Simulation summary

CH3C(O)2CHC(CH3)O + O → CH3C(O)2CHC(CH2)O + OH reaction with all species adsorbed on Ru(10-15) by r2SCAN+rVV10//rev-vdW-DF2 (remark: not checked against measurements) → reaction energy at infinite separation of the adsorbed species -0.37 eV
reaction Mo(Cp)* + H* → Mo* + CpH* on Mo(110) by optB88-vdW//rev-vdW-DF2 (remark: this method puts whole depositions too far uphill) → reaction energy at infinite separation of the adsorbed species 0.59 eV